First-principles data

paraguanajuatite (bismuth selenide), two-dimensional crystal, 3 ML / PBE+D3(BJ) / mean distance to the nearest neighbour: 2.901 Å / height between the outermost atoms: 26.03 Å / mean spacing of the layers: 9.510 Å
tetragonal YScN2 [P4/nmm, tetragonal] / DFT-PBE / energy of formation: -1.77 eV/atom
tetragonal ordered AlAs0.5P0.5 [P-4m2, tetragonal] / MACE-MPA-0 (machine-learned potential) / highest zone-centre vibration of the computed cell: 385.7 cm⁻¹ / energy of mixing from AlP and AlAs in the F-43m structure: 6.769 meV/atom
rhombohedral HfZrRu2Sb2 [R3m, rhombohedral] / PET-OMAD-S (machine-learned potential) (remark: without LO-TO splitting) / top optical phonon: 179 cm-1
Ba4BiAsSb2O12 [I4/mmm] / PBE+D3(BJ) / density of states within about 0.4 eV of the Fermi level: 0.075 states/eV per atom
indium antimonide (InSb), (110) thin film, thickness t ≈ 9 Å / DFT-PBE / lattice constant a: 4.692 Å / lattice constant b: 6.636 Å / mean distance to the nearest neighbour: 2.858 Å / height between the outermost atoms: 7.659 Å
monoclinic MoW2S6 [Cm, monoclinic], two-dimensional crystal, 2 ML / HSE06@PBE / computed smallest direct gap: 1.789 eV
tetragonal ordered AlSb0.5As0.5 [P-4m2, tetragonal] / DFT (LDA) (remark: doubtful: it includes the strain energy of another functional's geometry) / energy of mixing from AlSb and AlAs in the F-43m structure: 33.80 meV/atom